Simulation summary

Q: What does r2SCAN+rVV10 give for one Cl2 molecule in amorphous-phase GeSe2 (energetically preferred site in one glass model, centered 3.14 Å from the nearest atom of the unperturbed network, closest approach Cl–Se at 2.93 Å, guest at rest) (remark: a learned potential made the glass; for the intact gas, which may also react with the glass)?
A: The maximum guest harmonic frequency in the frozen-host approximation is 310 cm⁻¹, the 2nd highest harmonic frequency of the guest (host atoms fixed) is 160 cm⁻¹, the 3rd highest harmonic vibrational wavenumber of the guest in the rigid glass is 150 cm⁻¹, the 4th highest harmonic frequency from the guest-only partial Hessian is 90 cm⁻¹, the 5th highest harmonic frequency from the guest-only partial Hessian is 80 cm⁻¹ and the 6th highest harmonic frequency from the guest-only partial Hessian is 60 cm⁻¹.